Calculated properties

formula & space group & case & method & remark & result \\
\hline
amorphous Al2O3 on an amorphous InGaZnO4 substrate & - & O atom (bonded to 1 Ga at 1.89 Å, 2 Zn at 2.05 to 2.06 Å and 1 In at 2.29 Å; 2.5 Å from the defect's centre; 5.7 Å into the amorphous InGaZnO4 from the other interface) at an O vacancy (charge 0; 6.4 Å into the amorphous InGaZnO4 from the interface) in a stack & r²SCAN ΔSCF on HSE06 geometries & atoms' shifts narrowly missed their lab check; one small model of the interface & O 1s core-level shift relative to the same atom in the defect-free structure 0.24 eV \\
SiO2 on 4H-SiC(11-20) & - & O atom (bonded to 1 C at 1.45 Å and 1 Si at 1.68 Å with an angle of 118°; 2.3 Å from the defect's centre; 0.5 Å into the amorphous SiO2 from the interface) at an O vacancy (charge 0; 0.6 Å into the amorphous SiO2 from the interface) in a stack & r²SCAN ΔSCF on HSE06 geometries & atoms' shifts narrowly missed their lab check; one small model of the interface & O 1s BE shift (reference: mean peak position inside the amorphous SiO2, defect absent) -0.98 eV \\
amorphous ternary oxide containing gallium and zinc in a mole ratio of 1 to 2 & - & O atom (of a hydroxyl; neighbours Zn at 1.94 Å (which has 4 O), Zn at 2.04 Å (4 O), Zn at 2.14 Å (4 O); H at 0.971 Å; 0.97 Å from the defect) at an O vacancy holding two H (charge +2; as one H on metal and a hydroxyl; the missing O was bonded to 1 Ga and 3 Zn; nearest metals Ga at 1.7 Å, Zn at 2.1 Å, Zn at 2.3 Å, Zn at 2.9 Å and Ga at 3.4 Å) & r²SCAN ΔSCF & a learned potential made the glass; without the cell's charged background, about 0.2 eV higher per unit of positive charge & O 1s BE shift vs. mean O BE of the defect-free film 2.10 eV \\
amorphous InGaZnO_x (In/Ga/Zn molar ratio 1/4/1) & - & O atom (neighbours Ga at 1.80 Å (which has 4 O), Ga at 2.03 Å (3 O), In at 2.11 Å (5 O); 3.17 Å from the defect) at an O vacancy (charge 0; the missing O was bonded to 1 In and 3 Ga; nearest metals Ga at 1.5 Å, Ga at 2.0 Å, Ga at 2.4 Å, In at 2.5 Å and Ga at 3.2 Å) & HSE06 ΔSCF on r²SCAN geometries & not checked against measurements; a learned potential made the glass & O 1s BE shift vs. mean O BE of the defect-free film -0.29 eV \\
ceria (cerium(IV) oxide) & Fm-3m & scandium-for-cerium substitution paired with a vacancy on the oxygen sublattice (ScCe–VO), charge +1, atom: O with 4 Ce at 2.32 to 2.38 Å, 4.5 Å from the defect & HSE06 ΔSCF on r²SCAN geometries & such values missed their lab check & O 1s core-level binding energy shift from the defect-free crystal 0.22 eV \\
quartz (silicon dioxide) & P3_221 & gallium-for-silicon substitution paired with a lithium interstitial defect (Ga_Si–Li_i), charge 0, atom: O with 1 Si at 1.60 Å, 1 Ga at 1.86 Å and 1 Li at 1.91 Å, 1.9 Å from the defect & HSE06 ΔSCF on r²SCAN geometries & such values missed their lab check & O 1s core-level binding energy shift from the defect-free crystal -0.84 eV \\
amorphous InGaZnO_x (In/Ga/Zn molar ratio 10/1/1) & - & O atom (of those within 4 Å) whose 1s level changes most at an O vacancy (charge 0) & r²SCAN ΔSCF & not checked against measurements; a learned potential made the glass; some sites may ionize in a larger cell; some sites aren't minima in HSE06; some sites include a lasting rearrangement of the glass & mean O 1s binding energy of 26 sites minus that of all O atoms in the defect-free film 0.06 eV; XPS binding-energy shift of O 1s from the oxygen average in the defect-free film (lowest value among 26 sites) -0.57 eV; highest of 26 site-resolved oxygen 1s binding-energy shifts, with the oxygen mean in the defect-free film taken as zero 0.66 eV; O 1s binding energy shift scatter (1σ, 26 sites) 0.36 eV; chemical shift of the O 1s binding energy with respect to its average in the defect-free film, averaged over the 4 O atoms bound to 2 In and 1 Ga 0.20 eV; O 1s BE shift vs. the defect-free film's O mean (average of the 6 sites with 3 In as bonded neighbors) -0.19 eV \\
amorphous ternary oxide containing gallium and zinc in a mole ratio of 2 to 1 & - & O atom (neighbours Ga at 1.87 Å (which has 4 O), Ga at 1.87 Å (4 O), Ga at 2.07 Å (3 O); 3.14 Å from the defect) at an O vacancy (charge 0; the missing O was bonded to 3 Ga; nearest metals Ga at 1.4 Å, Ga at 1.5 Å, Ga at 2.8 Å, Ga at 3.4 Å and Ga at 3.6 Å) & r²SCAN ΔSCF & not checked against measurements; a learned potential made the glass; includes a lasting rearrangement of the glass & O 1s BE shift vs. mean O BE of the defect-free film -0.06 eV \\